r2SCAN+rVV10 run on pristine Al(111), Ni atom (in C3NiO3; bonded to 3 C, and to 3 Al of the surface) of the adsorbed product of the step Ni(CO)4 → Ni(CO)3* + CO*, coverage 0.91 per nm² (remark: the product may have lower forms) finished: nickel–carbon bond length = 1.78 Å, length of the shortest bond from nickel to surface aluminum = 2.61 Å, longest Ni–Al bond length to the surface = 2.64 Å, height h above the top non-H atom of the adsorbate-free slab = 2.1 Å